We ran GGA-PBEsol on ordered Zr0.5Ti0.5Si (space group #59) (at p = 4 GPa) and found that its longest Zr bond length in the first coordination shell is 3.002 angstrom and its relative volume variation is -2.878 %.